{"compound": "Ca3Pd7Sb4", "space_group": "C2/m", "method": "r2SCAN meta-GGA", "N_3d(EF) of Ca in states/(eV·Ca atom)": 0.24, "N_4d(EF) of Pd in states/(eV·Pd atom)": 0.27, "N_5s(EF) of Sb in states/(eV·Sb atom)": 0.033, "N_5p(EF) of Sb in states/(eV·Sb atom)": 0.54}
{"compound": "Zr3Al3C", "space_group": "Fd-3m", "method": "r2SCAN meta-GGA", "N_4d(EF) of Zr in states/(eV·Zr atom)": 1.24, "N_3p(EF) of Al in states/(eV·Al atom)": 0.31, "N_2p(EF) of C in states/(eV·C atom)": 0.17}
{"compound": "intermetallic PrCr2Al20", "space_group": "Fd-3m, #227", "method": "r2SCAN meta-GGA", "N_5d(EF) of Pr in states/(eV·Pr atom)": 0.56, "N_3d(EF) of Cr in states/(eV·Cr atom)": 0.91, "N_3p(EF) of Al in states/(eV·Al atom)": 0.23}
{"compound": "intermetallic MgAu2Sn", "space_group": "Pm, #6", "method": "r2SCAN meta-GGA", "N_5d(EF) of Au in states/(eV·Au atom)": 0.068, "N_5s(EF) of Sn in states/(eV·Sn atom)": 0.070, "N_5p(EF) of Sn in states/(eV·Sn atom)": 0.48}
{"compound": "intermetallic La2Au9Zn3", "space_group": "C222, #21", "method": "r2SCAN meta-GGA", "N_5d(EF) of La in states/(eV·La atom)": 0.81, "N_4f(EF) of La in states/(eV·La atom)": 0.11, "N_5d(EF) of Au in states/(eV·Au atom)": 0.053, "N_3d(EF) of Zn in states/(eV·Zn atom)": 0.004}
{"compound": "UAuSi", "space_group": "P-6m2", "method": "r2SCAN meta-GGA", "N_6d(EF) of U in states/(eV·U atom)": 0.76, "N_5f(EF) of U in states/(eV·U atom)": 1.00, "N_5d(EF) of Au in states/(eV·Au atom)": 0.097, "N_3p(EF) of Si in states/(eV·Si atom)": 0.23}
{"compound": "intermetallic V7Al45", "space_group": "C2/m, #12", "method": "r2SCAN meta-GGA", "N_3d(EF) of V in states/(eV·V atom)": 1.10, "N_3p(EF) of Al in states/(eV·Al atom)": 0.20}
{"compound": "LaZnGa2Al", "space_group": "I-4m2", "method": "r2SCAN meta-GGA", "N_5d(EF) of La in states/(eV·La atom)": 0.48, "N_4f(EF) of La in states/(eV·La atom)": 0.14, "N_3d(EF) of Zn in states/(eV·Zn atom)": 0.013, "N_4s(EF) of Ga in states/(eV·Ga atom)": 0.042, "N_4p(EF) of Ga in states/(eV·Ga atom)": 0.21, "N_3p(EF) of Al in states/(eV·Al atom)": 0.13}
{"compound": "intermetallic Rh2TaGa", "space_group": "I4/mmm, #139", "method": "r2SCAN meta-GGA", "N_4d(EF) of Rh in states/(eV·Rh atom)": 0.26, "N_5d(EF) of Ta in states/(eV·Ta atom)": 0.44, "N_4s(EF) of Ga in states/(eV·Ga atom)": 0.003, "N_4p(EF) of Ga in states/(eV·Ga atom)": 0.14}
{"compound": "strontium gold zinc germanide (Sr2Au4ZnGe3)", "space_group": "P-4m2, #115", "method": "r2SCAN meta-GGA", "N_4d(EF) of Sr in states/(eV·Sr atom)": 0.54, "N_5d(EF) of Au in states/(eV·Au atom)": 0.12, "N_3d(EF) of Zn in states/(eV·Zn atom)": 0.006, "N_4s(EF) of Ge in states/(eV·Ge atom)": 0.056, "N_4p(EF) of Ge in states/(eV·Ge atom)": 0.52}
{"compound": "yttrium scandium selenide (YSc2Se3)", "space_group": "Immm, #71", "method": "r2SCAN meta-GGA", "N_4d(EF) of Y in states/(eV·Y atom)": 0.81, "N_3d(EF) of Sc in states/(eV·Sc atom)": 1.02, "N_4p(EF) of Se in states/(eV·Se atom)": 0.067}
{"compound": "NbV3Mo4", "space_group": "P4/mmm", "method": "r2SCAN meta-GGA", "N_4d(EF) of Nb in states/(eV·Nb atom)": 0.33, "N_3d(EF) of V in states/(eV·V atom)": 0.58, "N_4d(EF) of Mo in states/(eV·Mo atom)": 0.44}
{"compound": "intermetallic Mg8In3", "space_group": "C2/m, #12", "method": "r2SCAN meta-GGA", "N_5s(EF) of In in states/(eV·In atom)": 0.074, "N_5p(EF) of In in states/(eV·In atom)": 0.52}
{"compound": "intermetallic Y2PdIn", "space_group": "P4/mmm, #123", "method": "r2SCAN meta-GGA", "N_4d(EF) of Y in states/(eV·Y atom)": 0.57, "N_4d(EF) of Pd in states/(eV·Pd atom)": 0.19, "N_5s(EF) of In in states/(eV·In atom)": 0.031, "N_5p(EF) of In in states/(eV·In atom)": 0.39}
{"compound": "scandium hafnium nitride (Sc4HfN4)", "space_group": "I4/m, #87", "method": "r2SCAN meta-GGA", "N_3d(EF) of Sc in states/(eV·Sc atom)": 0.38, "N_5d(EF) of Hf in states/(eV·Hf atom)": 0.56, "N_2p(EF) of N in states/(eV·N atom)": 0.046}
{"compound": "SrNi6In6", "space_group": "Immm", "method": "r2SCAN meta-GGA", "N_4d(EF) of Sr in states/(eV·Sr atom)": 0.45, "N_3d(EF) of Ni in states/(eV·Ni atom)": 0.69, "N_5s(EF) of In in states/(eV·In atom)": 0.044, "N_5p(EF) of In in states/(eV·In atom)": 0.38}
{"compound": "intermetallic LaRhAl11", "space_group": "C2/m, #12", "method": "r2SCAN meta-GGA", "N_5d(EF) of La in states/(eV·La atom)": 0.56, "N_4f(EF) of La in states/(eV·La atom)": 0.17, "N_4d(EF) of Rh in states/(eV·Rh atom)": 0.35, "N_3p(EF) of Al in states/(eV·Al atom)": 0.22}
{"compound": "intermetallic TaMn2Pt8", "space_group": "C2/m, #12", "method": "r2SCAN meta-GGA", "N_5d(EF) of Ta in states/(eV·Ta atom)": 0.75, "N_3d(EF) of Mn in states/(eV·Mn atom)": 0.31, "N_5d(EF) of Pt in states/(eV·Pt atom)": 0.64}
{"compound": "lanthanum gold germanide (La4AuGe3)", "space_group": "Pmm2, #25", "method": "r2SCAN meta-GGA", "N_5d(EF) of La in states/(eV·La atom)": 0.64, "N_4f(EF) of La in states/(eV·La atom)": 0.064, "N_5d(EF) of Au in states/(eV·Au atom)": 0.062, "N_4s(EF) of Ge in states/(eV·Ge atom)": 0.022, "N_4p(EF) of Ge in states/(eV·Ge atom)": 0.25}
{"compound": "BaRuN3", "space_group": "Cmcm", "method": "r2SCAN meta-GGA", "N_5d(EF) of Ba in states/(eV·Ba atom)": 0.14, "N_4d(EF) of Ru in states/(eV·Ru atom)": 0.62, "N_2p(EF) of N in states/(eV·N atom)": 0.21}
{"compound": "palladium tin phosphide (Pd3Sn2P)", "space_group": "Cmc21, #36", "method": "r2SCAN meta-GGA", "N_4d(EF) of Pd in states/(eV·Pd atom)": 0.20, "N_5s(EF) of Sn in states/(eV·Sn atom)": 0.097, "N_5p(EF) of Sn in states/(eV·Sn atom)": 0.27, "N_3p(EF) of P in states/(eV·P atom)": 0.33}
{"compound": "lanthanum ruthenium palladium germanide (La2RuPd3Ge4)", "space_group": "P-4m2, #115", "method": "r2SCAN meta-GGA", "N_5d(EF) of La in states/(eV·La atom)": 0.59, "N_4f(EF) of La in states/(eV·La atom)": 0.064, "N_4d(EF) of Ru in states/(eV·Ru atom)": 0.72, "N_4d(EF) of Pd in states/(eV·Pd atom)": 0.19, "N_4s(EF) of Ge in states/(eV·Ge atom)": 0.042, "N_4p(EF) of Ge in states/(eV·Ge atom)": 0.29}
{"compound": "hafnium carbide (Hf2C)", "space_group": "P-3m1, #164", "method": "r2SCAN meta-GGA", "N_5d(EF) of Hf in states/(eV·Hf atom)": 0.68, "N_2p(EF) of C in states/(eV·C atom)": 0.14}
{"compound": "potassium cadmium fluoride (K3CdF6)", "space_group": "P21/c, #14", "method": "r2SCAN meta-GGA", "N_4d(EF) of Cd in states/(eV·Cd atom)": 1.76, "N_2p(EF) of F in states/(eV·F atom)": 1.27}
{"compound": "yttrium palladium silicide (YPd6Si4)", "space_group": "P-6m2, #187", "method": "r2SCAN meta-GGA", "N_4d(EF) of Y in states/(eV·Y atom)": 0.72, "N_4d(EF) of Pd in states/(eV·Pd atom)": 0.24, "N_3p(EF) of Si in states/(eV·Si atom)": 0.36}
{"compound": "intermetallic Ca2Pd15Ag2", "space_group": "R-3m, #166", "method": "r2SCAN meta-GGA", "N_3d(EF) of Ca in states/(eV·Ca atom)": 0.12, "N_4d(EF) of Pd in states/(eV·Pd atom)": 1.12, "N_4d(EF) of Ag in states/(eV·Ag atom)": 0.061}
{"compound": "strontium ruthenium oxide (Sr3RuO6)", "space_group": "P1, #1", "method": "r2SCAN meta-GGA", "N_4d(EF) of Sr in states/(eV·Sr atom)": 0.024, "N_4d(EF) of Ru in states/(eV·Ru atom)": 0.66, "N_2p(EF) of O in states/(eV·O atom)": 0.14}
{"compound": "scandium bismuth telluride (Sc2BiTe)", "space_group": "Pbcm, #57", "method": "r2SCAN+rVV10", "N_3d(EF) of Sc in states/(eV·Sc atom)": 0.85, "N_6s(EF) of Bi in states/(eV·Bi atom)": 0.002, "N_6p(EF) of Bi in states/(eV·Bi atom)": 0.086, "N_5s(EF) of Te in states/(eV·Te atom)": 0.002, "N_5p(EF) of Te in states/(eV·Te atom)": 0.047}
{"compound": "TaCoIrZn", "space_group": "F-43m", "method": "r2SCAN meta-GGA", "N_5d(EF) of Ta in states/(eV·Ta atom)": 0.42, "N_3d(EF) of Co in states/(eV·Co atom)": 0.28, "N_5d(EF) of Ir in states/(eV·Ir atom)": 0.23, "N_3d(EF) of Zn in states/(eV·Zn atom)": 0.009}
{"compound": "magnesium tin antimonide (MgSnSb)", "space_group": "Cm, #8", "method": "r2SCAN+rVV10", "N_5s(EF) of Sn in states/(eV·Sn atom)": 0.012, "N_5p(EF) of Sn in states/(eV·Sn atom)": 0.036, "N_5s(EF) of Sb in states/(eV·Sb atom)": 0.001, "N_5p(EF) of Sb in states/(eV·Sb atom)": 0.047}
{"compound": "TiPtGa", "space_group": "P63/mmc", "method": "r2SCAN meta-GGA", "N_3d(EF) of Ti in states/(eV·Ti atom)": 0.82, "N_5d(EF) of Pt in states/(eV·Pt atom)": 0.19, "N_4s(EF) of Ga in states/(eV·Ga atom)": 0.017, "N_4p(EF) of Ga in states/(eV·Ga atom)": 0.19}
{"compound": "La2Pt3AuZn4", "space_group": "P-4m2", "method": "r2SCAN meta-GGA", "N_5d(EF) of La in states/(eV·La atom)": 0.90, "N_4f(EF) of La in states/(eV·La atom)": 0.12, "N_5d(EF) of Pt in states/(eV·Pt atom)": 0.25, "N_5d(EF) of Au in states/(eV·Au atom)": 0.11, "N_3d(EF) of Zn in states/(eV·Zn atom)": 0.010}